Compound, Case, Method, Electronic energy of the triplet state with respect to the quintet state [eV]
gaseous CoFCl(tmeda)⁺, "quintet, cation of: chlorofluoro(tetramethylethylenediamine)cobalt", ωB97M-V//ωB97X-D3(BJ), 0.42